Calculated properties

Cu2FeSiS4 in Pmn21, no. 31, point defect Ga_Si, site fraction 1/4 by r2SCAN meta-GGA -> cell parameter a 7.402 Å, lattice parameter b 6.375 Å, lattice parameter c 6.118 Å, average distance from the impurity site to the 4 nearest atoms 2.276 Å, per-atom volume change ΔV/V_0 0.886 %
Fe3As in P63/mmc, no. 194, (10-10) facet, 13.0 Å thick film by PBEsol+SOC -> magnetic moment 1.62 μB per atom
Hf4ZnGa in P4/mcc, no. 124, (101) facet, 4.0 Å thick film by DFT (PBEsol) -> N(E) within ~0.2 eV of E_F 1.268 states/eV per atom
WMo3N2 in P-4m2, neutral Mo vacancy (site 3 of 3), 24-atom cell, from the pure elements by HSE06 hybrid DFT (remark: doubtful: it includes the strain energy of another functional's geometry) -> energy of formation 1.19 eV